Relaxed structures from a DFT study of interstitial Ru at the 90° Shockley partial in Si (Fd-3m)

They can include metastable forms and reference structures, such as a clean host or a free molecule. Learned potentials proposed many of the starting structures, and made any amorphous part.

The defect in the dipole's cell (RuSi576, charge -1, net moment 1 μB), relaxed in r2SCAN:
577
Lattice="18.8602 -18.9094 0.0129 21.0645 18.9094 -0.0214 0 0 15.3992" pbc="T T T"
Si 19.641 -16.151 0.025
Si 21.828 -15.353 0.023
Si 15.077 -12.988 0.021
Si 21.735 -12.998 0.015
Si 17.297 -12.197 0.021
Si 23.917 -12.174 0.012
Si 10.55 -9.871 0.022
Si 17.266 -9.833 0.015
Si 23.885 -9.837 0.006
Si 19.49 -9.05 0.012
Si 19.522 -6.69 0.011
Si 28.297 -5.992 0.005
Si 8.258 -5.886 0.013
Si 15.069 -5.896 0.007
Si 21.749 -5.9 0.007
Si 28.325 -3.674 0
Si 34.774 -3.6 -0.002
Si 8.184 -3.512 0.002
Si 15.167 -3.53 0.005
Si 21.858 -3.541 0.008
Si 30.5 -2.936 0.017
Si 3.676 -2.759 0.025
Si 17.441 -2.756 0.004
Si 24.094 -2.753 -0.002
Si 17.739 -0.406 0.012
Si 36.674 -0.401 -0.005
Si 1.09 0.396 0.039
Si 19.978 0.397 -0.004
Si 20.263 2.748 0.006
Si 34.013 2.735 0.019
Si 7.342 2.788 0.003
Si 13.746 2.894 0.016
Si 22.516 3.54 0.008
Si 15.955 3.605 0.006
Si 36.227 3.559 0.011
Si 29.375 5.796 0.028
Si 16.017 5.94 0.006
Si 22.62 5.899 0.005
Si 31.615 6.636 0.01
Si 18.226 6.714 0.003
Si 24.867 6.672 0.011
Si 24.893 9.04 0.006
Si 18.245 9.061 0.004
Si 13.851 9.808 0.006
Si 27.129 9.823 0.018
Si 20.453 9.853 0
Si 13.831 12.137 0.012
Si 20.416 12.209 0
Si 27.102 12.2 0.005
Si 16.008 12.968 -0.009
Si 22.627 12.996 -0.001
Si 22.531 15.355 0
Si 18.081 16.146 -0.005
Si 30.49 -0.613 0.126
Si 3.353 -0.399 0.087
Si 7.632 0.426 0.074
Si 29.361 3.386 0.06
Si 13.347 0.613 0.264
Si 11.135 0.616 1.257
Si 11.718 -3.426 1.808
Si 10.58 2.867 1.761
Si 18.428 -12.985 1.943
Si 25.023 -12.965 1.924
Si 13.903 -12.252 1.947
Si 20.634 -12.197 1.939
Si 13.896 -9.861 1.934
Si 20.6 -9.84 1.935
Si 27.177 -9.83 1.904
Si 16.135 -9.059 1.942
Si 29.395 -9.113 1.924
Si 9.431 -9.044 1.946
Si 22.807 -9.042 1.934
Si 29.359 -6.798 1.929
Si 16.168 -6.684 1.942
Si 22.836 -6.691 1.932
Si 9.434 -6.64 1.933
Si 18.414 -5.906 1.937
Si 25.05 -5.908 1.921
Si 11.686 -5.825 1.872
Si 25.154 -3.555 1.923
Si 18.519 -3.542 1.939
Si 20.77 -2.751 1.928
Si 27.373 -2.791 1.937
Si 33.732 -2.816 1.93
Si 14.055 -2.701 1.909
Ru 31.457 -1.624 1.929
Si 33.435 -0.481 1.877
Si 21.047 -0.399 1.913
Si 27.71 -0.438 1.909
Si 23.32 0.383 1.864
Si 37.714 0.41 1.926
Si 23.629 2.733 1.919
Si 4.076 2.758 1.938
Si 16.969 2.755 1.935
Si 19.195 3.547 1.932
Si 25.929 3.474 1.917
Si 6.227 3.603 1.908
Si 12.713 3.73 1.92
Si 32.731 5.796 1.934
Si 19.298 5.903 1.928
Si 25.995 5.854 1.922
Si 12.736 6.037 1.928
Si 14.951 6.739 1.931
Si 21.523 6.698 1.928
Si 8.34 6.759 1.862
Si 28.27 9.018 1.938
Si 14.954 9.067 1.937
Si 21.554 9.058 1.927
Si 23.78 9.845 1.927
Si 17.15 9.856 1.926
Si 17.108 12.201 1.924
Si 23.752 12.21 1.926
Si 19.301 12.998 1.923
Si 25.977 13.006 1.929
Si 19.196 15.35 1.919
Si 21.387 16.146 1.921
Si 21.083 18.507 1.93
Si 16.326 -16.138 1.951
Si 18.527 -15.342 1.951
Si 31.585 -6.142 1.999
Si 31.553 -3.866 1.967
Si 4.832 -3.536 1.953
Si 7.056 -2.708 1.96
Si 14.529 -0.374 2.008
Si 4.483 0.412 2.007
Si 16.746 0.401 1.959
Si 30.432 2.55 2.034
Si 32.747 3.381 1.951
Si 28.259 6.614 1.959
Si 6.795 -0.341 2.11
Si 29.958 0.208 2.452
Si 11.234 -0.343 3.464
Si 9.47 3.681 3.696
Si 26.095 -9.057 3.837
Si 26.105 -6.726 3.846
Si 12.791 -6.633 3.827
Si 21.851 -3.548 3.848
Si 24.078 -2.761 3.841
Si 10.657 -2.649 3.755
Si 24.303 -0.408 3.819
Si 26.527 0.347 3.775
Si 34.424 0.395 3.801
Si 13.687 2.782 3.826
Si 22.526 3.538 3.841
Si 22.631 5.902 3.846
Si 9.451 6.005 3.764
Si 24.879 6.678 3.841
Si 18.235 9.043 3.847
Si 24.911 9.055 3.845
Si 20.407 12.199 3.847
Si 27.145 12.248 3.848
Si 22.616 12.986 3.848
Si 22.514 15.344 3.844
Si 18.088 16.148 3.845
Si 19.651 -16.144 3.876
Si 21.836 -15.341 3.875
Si 15.081 -12.995 3.867
Si 21.739 -12.989 3.865
Si 17.301 -12.202 3.867
Si 23.931 -12.19 3.858
Si 10.548 -9.874 3.867
Si 17.269 -9.84 3.862
Si 23.896 -9.845 3.855
Si 19.492 -9.055 3.859
Si 12.776 -9.032 3.85
Si 19.523 -6.697 3.856
Si 28.317 -5.997 3.854
Si 15.053 -5.87 3.865
Si 21.745 -5.903 3.853
Si 8.321 -5.806 3.866
Si 28.377 -3.682 3.851
Si 34.779 -3.599 3.864
Si 15.126 -3.493 3.869
Si 8.309 -3.39 3.857
Si 3.652 -2.767 3.868
Si 17.419 -2.743 3.864
Si 3.336 -0.405 3.876
Si 17.719 -0.394 3.919
Si 36.67 -0.399 3.854
Si 1.105 0.405 3.856
Si 13.431 0.425 3.901
Si 19.988 0.397 3.868
Si 20.274 2.748 3.853
Si 27.001 2.675 3.876
Si 34.019 2.737 3.861
Si 7.297 2.89 3.859
Si 15.904 3.553 3.854
Si 36.233 3.554 3.852
Si 29.365 5.793 3.908
Si 15.995 5.905 3.855
Si 31.61 6.632 3.86
Si 18.209 6.692 3.85
Si 11.644 6.769 3.851
Si 11.637 9.088 3.857
Si 13.858 9.806 3.876
Si 20.444 9.842 3.85
Si 27.151 9.854 3.853
Si 13.85 12.127 3.92
Si 16.019 12.97 3.861
Si 30.474 -2.698 3.983
Si 29.346 3.384 3.958
Si 7.707 0.601 4.126
Si 29.8 -0.547 4.712
Si 9.91 0.606 5.127
Si 27.607 -0.59 5.611
Si 10.448 2.849 5.629
Si 11.708 -3.435 5.74
Si 33.434 -0.42 5.733
Si 8.359 6.751 5.713
Si 16.317 -16.15 5.803
Si 18.52 -15.351 5.803
Si 18.421 -12.993 5.796
Si 25.027 -12.943 5.796
Si 13.947 -12.198 5.79
Si 20.628 -12.205 5.792
Si 13.918 -9.825 5.775
Si 20.591 -9.85 5.787
Si 27.197 -9.824 5.756
Si 22.797 -9.058 5.779
Si 29.401 -9.057 5.788
Si 9.428 -9.049 5.792
Si 16.153 -9.044 5.784
Si 16.181 -6.678 5.779
Si 22.816 -6.713 5.779
Si 29.399 -6.733 5.791
Si 9.432 -6.648 5.788
Si 31.593 -5.96 5.821
Si 18.424 -5.904 5.78
Si 25.025 -5.941 5.77
Si 11.679 -5.832 5.765
Si 4.816 -3.553 5.783
Si 25.088 -3.607 5.774
Si 31.557 -3.627 5.83
Si 18.53 -3.546 5.777
Si 27.292 -2.89 5.758
Si 20.779 -2.751 5.774
Si 33.699 -2.783 5.782
Si 7.025 -2.71 5.774
Si 14.016 -2.696 5.818
Si 21.055 -0.401 5.784
Si 4.322 0.407 5.828
Si 16.588 0.406 5.844
Si 23.29 0.401 5.76
Si 37.765 0.406 5.764
Si 16.956 2.748 5.781
Si 23.601 2.75 5.776
Si 4.083 2.772 5.787
Si 19.191 3.54 5.774
Si 25.878 3.52 5.771
Si 32.87 3.529 5.804
Si 6.239 3.63 5.802
Si 12.661 3.581 5.754
Si 12.706 5.926 5.76
Si 19.296 5.9 5.774
Si 25.974 5.887 5.776
Si 32.79 5.895 5.785
Si 14.919 6.69 5.782
Si 21.525 6.688 5.771
Si 28.233 6.654 5.798
Si 14.94 9.027 5.795
Si 21.554 9.049 5.772
Si 28.259 9.042 5.783
Si 17.145 9.82 5.775
Si 23.78 9.832 5.772
Si 17.117 12.163 5.772
Si 23.748 12.198 5.769
Si 19.304 12.989 5.774
Si 25.969 12.992 5.77
Si 19.208 15.346 5.765
Si 21.401 16.146 5.773
Si 21.147 18.514 5.779
Si 6.529 -0.375 5.886
Si 14.265 -0.335 5.946
Si 30.648 2.694 5.894
Si 31.26 0.402 6.217
Si 9.815 -0.374 7.311
Si 10.407 -2.682 7.598
Si 26.677 0.348 7.572
Si 34.513 0.363 7.639
Si 9.467 3.676 7.587
Si 9.444 5.999 7.639
Si 19.653 -16.148 7.728
Si 21.838 -15.346 7.725
Si 15.075 -12.995 7.721
Si 21.745 -12.988 7.716
Si 17.296 -12.201 7.721
Si 23.928 -12.159 7.713
Si 10.547 -9.862 7.721
Si 17.263 -9.836 7.715
Si 23.902 -9.817 7.706
Si 12.784 -9.05 7.701
Si 19.488 -9.051 7.712
Si 26.109 -9.034 7.681
Si 12.813 -6.666 7.677
Si 19.517 -6.692 7.711
Si 26.129 -6.694 7.693
Si 8.257 -5.884 7.712
Si 15.068 -5.895 7.706
Si 21.743 -5.902 7.705
Si 28.342 -5.922 7.712
Si 28.387 -3.576 7.715
Si 34.806 -3.623 7.68
Si 8.183 -3.511 7.701
Si 15.166 -3.529 7.704
Si 21.844 -3.543 7.705
Si 3.679 -2.76 7.725
Si 17.439 -2.756 7.702
Si 24.075 -2.753 7.693
Si 17.737 -0.407 7.712
Si 24.391 -0.404 7.654
Si 36.73 -0.407 7.686
Si 19.975 0.398 7.694
Si 20.26 2.748 7.704
Si 27.009 2.7 7.672
Si 34.022 2.705 7.726
Si 7.343 2.79 7.703
Si 13.748 2.891 7.715
Si 29.326 3.44 7.737
Si 22.511 3.542 7.702
Si 36.231 3.549 7.716
Si 15.958 3.6 7.705
Si 29.357 5.834 7.718
Si 16.02 5.934 7.705
Si 22.618 5.902 7.702
Si 31.607 6.648 7.705
Si 11.648 6.742 7.678
Si 18.229 6.711 7.702
Si 24.863 6.675 7.705
Si 24.891 9.043 7.703
Si 11.645 9.065 7.682
Si 18.248 9.059 7.704
Si 13.848 9.835 7.709
Si 20.457 9.849 7.699
Si 27.127 9.828 7.709
Si 13.822 12.171 7.728
Si 20.42 12.205 7.699
Si 27.1 12.203 7.701
Si 16.018 12.951 7.686
Si 22.63 12.992 7.699
Si 22.534 15.351 7.698
Si 18.105 16.137 7.693
Si 30.606 -2.844 7.816
Si 3.371 -0.398 7.797
Si 1.117 0.401 7.757
Si 7.631 0.427 7.775
Si 13.35 0.61 7.963
Si 31.158 -0.606 8.364
Si 11.137 0.615 8.955
Si 33.344 -0.601 9.411
Si 11.719 -3.423 9.508
Si 10.581 2.866 9.459
Si 18.427 -12.988 9.643
Si 25.028 -12.96 9.623
Si 13.897 -12.255 9.643
Si 20.633 -12.197 9.639
Si 13.892 -9.863 9.633
Si 20.599 -9.841 9.633
Si 27.187 -9.82 9.602
Si 16.132 -9.062 9.641
Si 29.405 -9.096 9.617
Si 9.429 -9.036 9.645
Si 22.806 -9.042 9.632
Si 29.398 -6.777 9.619
Si 16.164 -6.686 9.642
Si 22.832 -6.692 9.628
Si 9.433 -6.634 9.633
Si 18.41 -5.907 9.636
Si 25.046 -5.909 9.618
Si 11.686 -5.822 9.571
Si 25.13 -3.557 9.618
Si 18.512 -3.543 9.639
Si 33.748 -2.896 9.629
Si 20.759 -2.751 9.627
Si 27.346 -2.788 9.639
Si 14.056 -2.701 9.609
Si 21.027 -0.398 9.623
Si 27.567 -0.427 9.569
Si 23.289 0.394 9.583
Si 37.72 0.403 9.633
Si 23.614 2.742 9.621
Si 4.082 2.759 9.64
Si 16.971 2.753 9.635
Si 32.732 3.383 9.636
Si 19.197 3.546 9.634
Si 25.907 3.494 9.621
Si 6.232 3.607 9.608
Si 12.715 3.728 9.618
Si 32.72 5.8 9.625
Si 19.3 5.902 9.629
Si 25.985 5.871 9.625
Si 12.738 6.035 9.624
Si 14.953 6.738 9.625
Si 21.525 6.696 9.629
Si 8.345 6.767 9.56
Si 28.263 9.037 9.635
Si 14.955 9.065 9.628
Si 21.555 9.057 9.628
Si 23.781 9.843 9.628
Si 17.152 9.853 9.626
Si 17.112 12.197 9.626
Si 23.753 12.208 9.628
Si 19.307 12.99 9.624
Si 25.978 13.004 9.63
Si 19.208 15.341 9.62
Si 21.395 16.142 9.622
Si 21.09 18.503 9.637
Si 16.332 -16.146 9.651
Si 18.531 -15.345 9.651
Si 31.593 -6.017 9.696
Si 31.575 -3.695 9.739
Si 4.832 -3.538 9.654
Si 7.056 -2.708 9.66
Si 14.531 -0.373 9.71
Si 4.492 0.413 9.716
Si 16.749 0.399 9.662
Si 30.373 2.652 9.715
Si 28.244 6.643 9.652
Si 6.801 -0.341 9.814
Si 29.763 0.347 9.938
Si 11.235 -0.342 11.164
Si 34.276 0.338 11.419
Si 9.472 3.68 11.395
Si 26.088 -9.071 11.533
Si 12.776 -9.029 11.549
Si 26.088 -6.744 11.541
Si 12.792 -6.63 11.526
Si 28.302 -6.041 11.538
Si 28.322 -3.733 11.543
Si 21.839 -3.549 11.546
Si 24.062 -2.759 11.537
Si 10.658 -2.649 11.456
Si 24.294 -0.404 11.529
Si 36.581 -0.412 11.505
Si 26.52 0.357 11.496
Si 33.991 2.706 11.535
Si 13.688 2.782 11.526
Si 36.214 3.532 11.542
Si 9.452 6.004 11.46
Si 11.645 6.768 11.545
Si 18.235 9.043 11.549
Si 11.639 9.086 11.547
Si 22.515 15.342 11.548
Si 18.103 16.146 11.544
Si 19.65 -16.148 11.577
Si 21.835 -15.344 11.575
Si 15.067 -13.01 11.563
Si 21.736 -12.994 11.564
Si 17.29 -12.213 11.564
Si 23.927 -12.196 11.557
Si 10.547 -9.867 11.564
Si 23.889 -9.853 11.553
Si 17.263 -9.848 11.56
Si 19.487 -9.061 11.557
Si 19.519 -6.701 11.555
Si 15.053 -5.869 11.565
Si 21.741 -5.905 11.551
Si 8.321 -5.806 11.568
Si 34.807 -3.604 11.586
Si 15.126 -3.492 11.571
Si 8.309 -3.391 11.558
Si 3.653 -2.769 11.57
Si 17.419 -2.743 11.568
Si 3.334 -0.408 11.58
Si 17.719 -0.393 11.627
Si 1.1 0.401 11.564
Si 13.431 0.425 11.601
Si 19.988 0.397 11.583
Si 20.273 2.749 11.558
Si 26.981 2.694 11.576
Si 7.299 2.889 11.559
Si 22.526 3.539 11.552
Si 29.309 3.451 11.649
Si 15.905 3.552 11.553
Si 29.35 5.839 11.602
Si 15.996 5.904 11.551
Si 22.63 5.904 11.551
Si 31.608 6.641 11.555
Si 18.209 6.692 11.551
Si 24.878 6.681 11.551
Si 24.91 9.058 11.551
Si 13.859 9.805 11.56
Si 20.444 9.841 11.553
Si 27.151 9.855 11.56
Si 13.841 12.123 11.583
Si 20.407 12.197 11.552
Si 27.145 12.248 11.552
Si 16.014 12.961 11.562
Si 22.617 12.985 11.551
Si 30.464 -2.879 11.655
Si 7.711 0.6 11.828
Si 29.885 -0.626 12.091
Si 9.912 0.607 12.828
Si 27.727 -0.626 13.236
Si 10.449 2.851 13.329
Si 11.708 -3.436 13.441
Si 33.407 -0.423 13.446
Si 37.683 0.393 13.441
Si 8.357 6.742 13.41
Si 16.299 -16.154 13.496
Si 18.507 -15.358 13.498
Si 18.413 -12.998 13.493
Si 25.023 -12.949 13.495
Si 13.946 -12.199 13.487
Si 20.622 -12.21 13.49
Si 20.586 -9.854 13.485
Si 13.918 -9.826 13.473
Si 27.19 -9.836 13.453
Si 9.43 -9.052 13.495
Si 22.792 -9.062 13.477
Si 29.397 -9.075 13.48
Si 16.153 -9.045 13.483
Si 29.387 -6.756 13.484
Si 16.182 -6.678 13.479
Si 22.812 -6.715 13.477
Si 9.433 -6.65 13.49
Si 31.594 -6.017 13.503
Si 18.426 -5.904 13.481
Si 25.02 -5.945 13.467
Si 11.68 -5.833 13.466
Si 31.563 -3.701 13.521
Si 4.816 -3.554 13.485
Si 25.076 -3.607 13.462
Si 18.533 -3.546 13.479
Si 27.285 -2.91 13.451
Si 20.783 -2.751 13.479
Si 33.678 -2.786 13.483
Si 7.026 -2.711 13.474
Si 14.016 -2.695 13.519
Si 21.071 -0.401 13.494
Si 4.322 0.405 13.528
Si 16.585 0.408 13.547
Si 23.315 0.396 13.485
Si 16.955 2.75 13.483
Si 23.608 2.747 13.484
Si 30.627 2.733 13.536
Si 4.081 2.769 13.487
Si 19.19 3.541 13.478
Si 25.886 3.516 13.491
Si 32.863 3.53 13.482
Si 6.238 3.626 13.501
Si 12.661 3.584 13.453
Si 12.705 5.928 13.458
Si 19.295 5.901 13.477
Si 25.978 5.884 13.485
Si 32.788 5.896 13.476
Si 14.919 6.689 13.477
Si 21.524 6.689 13.476
Si 28.236 6.651 13.518
Si 14.94 9.025 13.482
Si 28.26 9.039 13.493
Si 21.553 9.05 13.475
Si 17.142 9.824 13.476
Si 23.78 9.833 13.476
Si 17.11 12.168 13.478
Si 23.747 12.198 13.473
Si 19.298 12.994 13.475
Si 25.97 12.991 13.474
Si 19.205 15.353 13.476
Si 21.397 16.147 13.474
Si 21.095 18.51 13.463
Si 6.53 -0.376 13.586
Si 14.263 -0.334 13.648
Si 31.224 0.444 13.62
Si 9.816 -0.375 15.012
Si 10.407 -2.683 15.298
Si 26.822 0.307 15.268
Si 9.466 3.674 15.287
Si 9.441 5.996 15.339
Si 12.786 -9.054 15.401
Si 26.088 -9.066 15.379
Si 12.814 -6.668 15.377
Si 26.094 -6.737 15.392
Si 24.477 -0.414 15.352
Si 34.448 0.397 15.368
Si 27.045 2.672 15.372
Si 11.646 6.739 15.378
Si 11.639 9.061 15.382
